Calculated properties

Au substituting for Si (Au(Si)) in 4H-SiC (P6₃mc) (at the 2b Wyckoff position with 4 C nearest neighbours, average distance 1.89 Å) was studied in DFT-HSE06, where its minimum Au–C interatomic distance in charge state +2 equals 2.08 Å, its off-center displacement of Au (charge state +2) equals 0.03 Å, its minimum Au–C interatomic distance in charge state +1 equals 2.09 Å, its off-center displacement of Au (charge state +1) equals 0.01 Å, its minimum Au–C interatomic distance in charge state 0 equals 2.12 Å and its off-center displacement of Au (charge state 0) equals 0.01 Å.